CaCd2Sb2 (space group P-3m1); AFQMC on the volume (against r2SCAN+rVV10); relative AFQMC correction to the equilibrium volume: -0.9 %
GeSi2O6 (space group C2/c, monoclinic); AFQMC on the volume (against r2SCAN); relative AFQMC correction to the equilibrium volume: -1.9 %
chalcopyrite ZnGeP2; AFQMC on the volume (against r2SCAN); relative AFQMC correction to the equilibrium volume: 0.2 %
In2Te2S (space group Imm2, orthorhombic); AFQMC on the volume (against r2SCAN+rVV10); relative AFQMC correction to the equilibrium volume: -1.1 %